| Formula | Space group | Case | Theory | Remark | Result |
|---|---|---|---|---|---|
| Ta4Nb3W | P4/mmm | - | PBEsol | - | enthalpy of formation -0.02 eV atom⁻¹ |
| Fr4Ag3AuS4 | C2/m | - | PBEsol | - | B0 9 GPa |
| Zn3CdSSe2Te | P1 | +1.6% uniaxial strain along [001] | r2SCAN0 | - | computed bandgap 2.88 eV |
| ordered TiS0.5Se1.5 | Pm | +3% uniaxial strain along [100] | LDA (VWN) | - | DOS near EF (about ±0.2 eV) 0.278 states/eV per atom |
| TaPd2 | Immm | -1.5% biaxial strain in the (100) plane | HSE06 | - | lowest ω_opt(Γ) (< 0 if imaginary) 123.5 cm-1 |
| BaSrTa4O12 | P2/m | - | PBEsol | - | G_Hill 62.28 GPa; E_VRH 161.1 GPa; max. Γ phonon freq. (computed cell) 836.3 cm-1; Poisson's ratio from the Hill-averaged bulk and shear moduli 0.293; aggregate compressional wave velocity VP 5.220 km s⁻¹; transverse wave speed cT in a polycrystalline solid 2.823 km s⁻¹ |
| MoZn2Ga | P4/mmm | - | PET-OMat-S (machine-learned potential) | - | enthalpy of formation -0.01 eV atom⁻¹ |
| Y3ScIr4 | P4/mmm | - | PBEsol | doubtful | phonon-limited basal-plane resistivity at 300 K 3.897 uOhm cm; c-axis resistivity due to electron-phonon scattering at 300 K 2.491 uOhm cm; e-ph coupling constant 0.079; electronic mean free path at T = 300 K 50.27 nm |